DFT results

BEEF-vdW predicts that the (10-11) surface of Co4Pd (space group P-3m1) (8.8 Å film) has a theoretical bandgap of 0.00 eV.
MACE-MPA-0 (machine-learned potential) predicts that hexagonal Zr2V3Pt(10-10) (space group No. 194) (8.8-Å-thick slab) has a surface formation energy of 1.92 J m-2.
hybrid DFT (HSE06) gives monoclinic MgSnFeF6(100) (space group No. 5) (7.9-Å-thick slab) a mean NN distance of 2.005 Å, a height difference between the highest and lowest nuclei in the film of 7.134 Å and a smallest interatomic separation of 1.926 Å.
DFT (r2SCAN) gives monoclinic V3S4(110) (space group No. 12) (9.2-Å-thick slab) (remark: not the ground state; doubtful) a net magnetic moment μ of 0.52 μB/atom.
rVV10 predicts that Re on the Bi site (Re_Bi) in rhombohedral GeBi2Te4 (space group No. 166) (1/8 substitution) (remark: doubtful) has a substitution energy of 2.75 eV.
mBEEF predicts that Ca on the Ba site (Ca_Ba) (site 2 of 2) in trigonal Ba3Sc2BiO9 (space group No. 164) (1/6 substitution) (remark: doubtful: it includes the strain energy of another functional's geometry) has a substitution energy of 0.54 eV.
HSE03 predicts that Hf2Nb2CN3 (space group P4/mmm) has a D(E) averaged from about 0.4 eV below to about 0.4 eV above E_F of 0.363 states/eV per atom.
DFT-PBEsol gives a neutral vacancy on the Se sublattice (V_Se) (site 1 of 3) in rhombohedral Cd5Zn2S4Se3 (space group No. 160) (42-atom cell, μ_i = μ_i(pure element)) a formation energy of 2.25 eV.
DFT-PBEsol gives the (110) surface of Be2SeTe (space group I-42d) (11.4 Å film) a surface formation energy of 0.55 J m-2.
DFT (LDA) gives a neutral Mo-on-Pt antisite in Mo6PtNi (space group P4/mmm) (32-atom cell) a D(E) averaged from about 0.4 eV below to about 0.4 eV above E_F of 0.941 states/eV per atom.
hybrid DFT (HSE06) gives rhombohedral Pd3NiGa4 (space group No. 146) a D(E) averaged from about 0.4 eV below to about 0.4 eV above E_F of 0.250 states/eV per atom.
hybrid DFT (HSE06) gives Pb on the Zr site (Pb_Zr) in rhombohedral Al4Zr2C5 (space group No. 166) (1/6 substitution) a D(E) averaged from about 0.4 eV below to about 0.4 eV above E_F of 0.097 states/eV per atom.
r²SCAN+SOC gives monoclinic Au3Cu7(100) (space group No. 12) (19.9-Å-thick slab) (remark: doubtful: it includes the strain energy of another functional's geometry) a surface formation energy of 1.47 J m-2.
TM predicts that Bi on the Pt site (Bi_Pt) in 1T-PtS2 (space group No. 164) (1/9 substitution) has a net spin magnetisation per cell of 1.001 μ_B and a largest local magnetic moment (spin contribution) of 0.076 μ_B.
hybrid DFT (HSE06) predicts that Ga on the Al site (Ga_Al) in tetragonal LaYAl2 (space group No. 123) (1/16 substitution) has a D(E) averaged from about 0.4 eV below to about 0.4 eV above E_F of 0.352 states/eV per atom.
PET-OMAD-S+D3(BJ) (machine-learned potential) predicts that monoclinic Sb4Sc3BiSe6Te6 (space group No. 6) has a bulk modulus B_0 of 49 GPa.
r²SCAN+D3(BJ)+SOC predicts that tetragonal NbAu4(101) (space group No. 87) (10.5-Å-thick slab) has a work function φ of 5.17 eV.
DFT-PBEsol gives tetragonal ScHfIr2 (space group No. 123) a bulk modulus B_0 of 189 GPa.
r²SCAN+D3(BJ)-ATM predicts that Sn on the In site (Sn_In) (next to 4 P) in monoclinic In2Al5P4Sb3 (space group No. 8) (10% Sn doping) has a net spin magnetisation per cell of 1 μ_B and a largest local magnetic moment (spin contribution) of 0.164 μ_B.
hybrid DFT (HSE06) predicts that Cd on the Au site (Cd_Au) (11-fold site) in hexagonal Au4Ag7 (space group No. 187) (1/16 substitution) has a substitution energy of -0.14 eV.
DFT (r2SCAN) predicts that tetragonal ZrIrRhIn (space group No. 119) has a lattice parameter a of 4.354 Å and a lattice parameter c of 7.169 Å.
DFT-PBEsol gives Cd on the Mg site (Cd_Mg) in tetragonal Mg2Au9Ag (space group No. 123) (1/4 substitution) a D(E) averaged from about 0.4 eV below to about 0.4 eV above E_F of 0.293 states/eV per atom.
DFT (r2SCAN) predicts that tetragonal NiAu4Ag (space group No. 123) has a theoretical bandgap of 0.00 eV.
DFT (r2SCAN) predicts that tetragonal Ti8Ag4Al19Fe (space group No. 139) has a D(E) averaged from about 0.4 eV below to about 0.4 eV above E_F of 0.422 states/eV per atom, a DOS spin polarization near E_F of -2.77 % and a largest local magnetic moment (spin contribution) of 2.652 μ_B.